First-principles data

Formula	Space group	Functional	Cell volume per atom [Å³/atom]
Ba2Pd2Bi3	Cmcm, No. 63	r2SCAN+rVV10	29.4